First-principles data

r2SCAN+rVV10 predicts that a surface Si atom (bonded to 4 Ni and Si, and to Si of the adsorbate; 0.1 Å above the adsorbate-free surface's top heavy atom) beside intact adsorbed SiMeCl3 on bare NiSi(010), in the setting Pnma, whose b is the shortest axis (coverage 0.89 per nm²) (remark: the thin slab distorts; the surface is metastable, as it has a lower form; at best metastable, as a reacted form is lower) has a shortest bond length Si-Ni of 2.28 Å, a longest bond length Si-Ni of 2.46 Å, a bond length Si-Si of 2.48 Å and a bond length Si-Si (to the adsorbate) of 2.39 Å.